Simulation summary

Task: estimate the rev-vdW-DF2 result for CH3C(CH2)CH3 adsorbed on Al/Co-terminated CoAl(110).
Answer: d(C_ads–Co_surf), shortest 2.07 Å, d(C_ads–Al_surf), shortest 2.27 Å, d(H_ads–Co_surf), shortest 1.79 Å, C–H bond length in the adsorbate 1.16 Å and d_max(C-C) within the adsorbate 1.52 Å

Task: estimate the rev-vdW-DF2 result for EtCp adsorbed on Co(0001).
Answer: d(C_ads–Co_surf), shortest 2.01 Å and d_max(C-C) within the adsorbate 1.54 Å